{"compound": "LiAgAsCl6", "space_group": "C2", "method": "r2SCAN meta-GGA", "lowest optical-branch frequency at the BZ center (negative for an imaginary mode) [cm^-1]": 46.22}
{"compound": "Mg5PdIn", "space_group": "P4/mmm", "method": "HISS", "lowest optical-branch frequency at the BZ center (negative for an imaginary mode) [cm^-1]": 97.29}
{"compound": "Cs3PS3", "space_group": "R3m", "system": "under uniaxial strain of +1.5% in the [1-100] direction", "method": "DFT (PBEsol)", "lowest optical-branch frequency at the BZ center (negative for an imaginary mode) [cm^-1]": 40.41, "mean clamped-ion dielectric constant": 4.155, "orientationally averaged refractive index in the long-wavelength limit": 2.038}
{"compound": "FeCoAl2", "space_group": "Fm-3m", "method": "DFT-LDA", "lowest optical-branch frequency at the BZ center (negative for an imaginary mode) [cm^-1]": 247.0}
{"compound": "PdSn2", "space_group": "Fm-3m", "method": "MACE-MPA-0 (machine-learned potential)", "lowest optical-branch frequency at the BZ center (negative for an imaginary mode) [cm^-1]": 110.6}
{"compound": "Ge2BiNbO6", "space_group": "R3", "method": "rVV10", "lowest optical-branch frequency at the BZ center (negative for an imaginary mode) [cm^-1]": 43.79}
{"compound": "Hg6S2Se3Te", "space_group": "P3m1", "method": "PET-OMat-S (machine-learned potential)", "lowest optical-branch frequency at the BZ center (negative for an imaginary mode) [cm^-1]": 16.68}
{"compound": "ordered Zr0.5Ti0.5Zn2", "space_group": "F-43m", "system": "+2.25% (001) biaxial strain, out-of-plane dimension fixed", "method": "PET-OMat-S (machine-learned potential)", "lowest optical-branch frequency at the BZ center (negative for an imaginary mode) [cm^-1]": 88.60}